compound & space group & functional & c44 [GPa] & Hill-averaged Poisson ratio & longitudinal sound speed in the polycrystalline material [km/s] & S-wave velocity of the polycrystalline material [km/s] & θD from elastic constants [K] \\
\hline
CsPbSb & P63mc, No. 186 & PET-MAD-S 1.6+D3(BJ) (machine-learned potential) & 16.06 & 0.241 & 2.475 & 1.446 & 136.7 \\
La6BiO12 & R-3, No. 148 & MACE-MPA-0 (machine-learned potential) & 42.19 & 0.332 & 5.116 & 2.564 & 335.2 \\
Ag2ZnGeTe4 & I-42m, No. 121 & PET-OMat-S (machine-learned potential) & 21.96 & 0.328 & 3.250 & 1.646 & 173.7 \\
FePtNi2 & P4/mmm & SevenNet-0 (machine-learned potential) & 64.46 & 0.345 & 3.846 & 1.869 & 270.0 \\